Computed values

orthorhombic Sc3Se(0 0 1) (Pnma, orthorhombic) | r2SCAN meta-GGA | surface energy per unit area 1.15 J/m2
orthorhombic SnCu2Tl2Te4(0 1 0) (Fmm2, orthorhombic) | r2SCAN+rVV10 (remark: may be polar) | surface energy per unit area 0.47 J/m2
tetragonal Zn8Rh4Sr(1 1 1) (I4/mmm, tetragonal) | r2SCAN meta-GGA | surface energy per unit area 1.27 J/m2
Cd8Te7Se (F-43m), (110) surface | r2SCAN+rVV10 | surface energy per unit area 0.38 J/m2
monoclinic HfSi2O6(1 1 -1) (C2/c, monoclinic) | r2SCAN meta-GGA | surface energy per unit area 1.07 J/m2
orthorhombic Ti3Hf2Ge4(1 2 1) (Pnma, orthorhombic) | r2SCAN meta-GGA | surface energy per unit area 1.90 J/m2
triclinic BiLaSrBaO6(1 -1 2) (P-1, triclinic) | r2SCAN+rVV10 | surface energy per unit area 1.04 J/m2
Mg4NiRh3 (R-3m), (11-20) surface, no spin | r2SCAN meta-GGA | surface energy per unit area 1.66 J/m2
monoclinic niobium iridium tetratelluride (NbIrTe4) (P2/m, monoclinic), (1 1 -1) surface | r2SCAN+rVV10 (remark: perhaps lowered by a distortion) | surface energy per unit area 0.17 J/m2
tetragonal MgCs2Cl4(0 0 1) (I4/mmm, tetragonal) | r2SCAN meta-GGA | surface energy per unit area 0.08 J/m2
TcRu3 (P63/mmc), (10-12) surface | r2SCAN meta-GGA | surface energy per unit area 3.23 J/m2
rhombohedral Sr6P3N(31-42) (R-3, rhombohedral) | r2SCAN meta-GGA | surface energy per unit area 0.63 J/m2
rhombohedral NiFe4(01-18) (R-3m, rhombohedral) | r2SCAN meta-GGA | surface energy per unit area 2.50 J/m2
monoclinic ordered Sc2Se2.5S0.5(1 1 -2) (C2/m, monoclinic) | r2SCAN+rVV10 | surface energy per unit area 0.55 J/m2
hexagonal InPt2Dy(10-11) (P63/mmc, hexagonal) | r2SCAN meta-GGA | surface energy per unit area 1.37 J/m2
orthorhombic ScAsS(2 1 0) (Pnma, orthorhombic) | r2SCAN meta-GGA | surface energy per unit area 0.58 J/m2